DFT results

When InLaNa2Cl6 (space group R3, no. 146) is calculated with hybrid DFT (HSE06), the calculated band gap is 4.58 eV. When BiDyTl2Se4 (space group P2/m, no. 10) is calculated with hybrid DFT (HSE06) (remark: 4f levels left out), the calculated band gap is 0.89 eV. We ran DFT (r2SCAN) on CrCo5 (space group C2/m) and found that its calculated band gap is 0.00 eV. We ran hybrid DFT (HSE06) on Fe4OF7 (space group P2_1, no. 4) and found that its calculated band gap is 1.93 eV. When Pu3K2Cl8 (space group C2/m, no. 12) is calculated with hybrid DFT (HSE06), the calculated band gap is 0.33 eV. When C6H10AuCl (space group P4_1, no. 76) is calculated with r²SCAN+rVV10, the calculated band gap is 3.83 eV. We ran GW (G0W0@r²SCAN) on AlPrO3 (space group R-3c, no. 167) (remark: 4f levels left out) and found that its calculated band gap is 6.34 eV. We ran r²SCAN+rVV10 on C28H20CuN6O8S2 (space group P-1, no. 2) and found that its calculated band gap is 1.61 eV. When Mn5Si3O12 (space group I4_1/a, no. 88) is calculated with hybrid DFT (HSE06), the calculated band gap is 2.79 eV. We ran DFT (r2SCAN) on Rh9NiFe2 (space group P4/mmm, no. 123) and found that its calculated band gap is 0.00 eV. When NiGeAs4 (space group P2_1/c, no. 14) is calculated with hybrid DFT (HSE06), the calculated band gap is 0.00 eV. We ran hybrid DFT (HSE06) on HgBa2O2Br2 (space group C2/m, no. 12) and found that its calculated band gap is 4.97 eV.